First-principles data

formula  space group  case  method  remark  result
TiMoSe$_{2}$Te$_{2}$  C2/m  -  PET-OMAD-S (machine-learned potential)  doubtful: it includes the strain energy of another functional's geometry  E$_{f}$ -0.61 eV atom⁻¹
Ag4Cu  Cmcm  (100) surface, 5.9 Å film  hybrid DFT (HSE06)  -  computed electronic band gap 0.00 eV
CaYPd4Al2  P-6m2  (11-20) surface, 10.8 Å film  HSE12s  doubtful: it includes the strain energy of another functional's geometry  surface energy σ 1.22 J/m^2
CaRuCuSi2  I-4m2  (100) surface, 11.9 Å film  HSE03  -  vacuum work function 3.95 eV
Sc5Si3  P63/mcm  -  DFT-LDA  -  electronic density of states near the Fermi level (within about 0.4 eV) 0.718 states/eV per atom
HfTaC$_{2}$  P3m1  -  DFT (PBEsol)  -  electronic density of states near the Fermi level (within about 0.4 eV) 0.249 states/eV per atom
Mo$_{6}$PtAg  Pm$\bar{3}$  Ni$_{\mathrm{Pt}}$, sublattice concentration 1/4  DFT (PBEsol)  -  electronic density of states near the Fermi level (within about 0.4 eV) 0.906 states/eV per atom
Y4SiAsS2  P2/m  Ge substituting for Si, 1 in 4  DFT (r2SCAN)  -  unit cell dimension a 6.973 Å; b 4.041 Å; c 7.009 Å; ⟨d⟩ from the doped site to its 6 NNs 2.835 Å; change in cell volume per atom 0.104 %
CaSb$_{2}$F$_{12}$  C2  -  rVV10  doubtful  reciprocal of the direction-averaged inverse hole effective mass 8.636 mₑ
La$_{3}$Ru$_{2}$Zn$_{9}$  C2/m  -  r2SCAN+D3(BJ)  -  electronic density of states near the Fermi level (within about 0.4 eV) 0.591 states/eV per atom
SrCuGe  P-6m2  (11-20) surface, 12.5 Å film  DFT (r2SCAN)  -  computed electronic band gap 0.00 eV
Hf$_{2}$TiS$_{4}$Se$_{2}$  -  nanosheet  TPSS  -  E$_{vac}$ − E$_{CBM}$ 5.45 eV